Computed values

formula & case & theory & remark & Hf 4f7/2 binding energy (referenced to the vacuum level of the adsorbate-free surface, calibrated to one measured line) [eV] \\
\hline
hydroxylated monoclinic HfO2(-111), with 2.3 terminal OH and 2.3 bridging OH per nm² & surface Hf atom (bonded to 6 O, and to Cl of the adsorbate; 1.8 Å below the adsorbate-free surface's top heavy atom) beside intact adsorbed SiMe2Cl2, coverage 0.76 per nm² & r²SCAN ΔSCF on r²SCAN+rVV10 geometries & its lab check passed, but had no case like this; partly dissociated, with a bond stretched by over 18%; its calibration, in a metal, may not carry over; at best metastable, as a reacted form is lower; less sure for a transition metal in a compound & 21.41 \\